DFT results

- BaFe2ZrO6 (P4/mmm): rigid-ion Morse (force field) C11 221.3 GPa, C12 191.3 GPa, C13 98.00 GPa, C33 312.3 GPa, C44 -163.2 GPa
- BaCaSn2O6 (P4mm): rigid-ion Morse (force field) C11 269.6 GPa, C12 87.32 GPa, C13 75.41 GPa, C33 262.3 GPa, C44 66.51 GPa
- PdReAs (P6̄2m): MACE-MPA-0 (machine-learned potential) (remark: doubtful: it relaxed to a cell whose proportions differ from the given one's by over 8%) C11 232.9 GPa, C12 343.4 GPa, C13 256.5 GPa, C33 284.4 GPa, C44 81.55 GPa
- PbSiBi₂ (P3m1): PET-MAD-S 1.6 (machine-learned potential) C11 34.08 GPa, C12 42.78 GPa, C13 22.19 GPa, C33 33.12 GPa, C44 6.97 GPa
- mercuric sulfate (F4̄3m): PBE+D3(BJ) (remark: doubtful: the cell is unstable against strain in DFT) C11 47.69 GPa, C12 52.48 GPa, C44 -13.31 GPa
- AuPd (Pm3̄m): MACE-MPA-0 (machine-learned potential) C11 145.3 GPa, C12 151.8 GPa, C44 86.62 GPa
- AlNi₂PtIr₄ (R3̄m): PET-OMat-S (machine-learned potential) C11 392.1 GPa, C12 219.7 GPa, C13 150.2 GPa, C33 404.1 GPa, C44 51.87 GPa
- Sn₂CuCdO₆ (R3): PBE (remark: doubtful: the cell is unstable against strain in DFT) C11 202.4 GPa, C12 166.8 GPa, C13 81.25 GPa, C33 161.8 GPa, C44 -55.06 GPa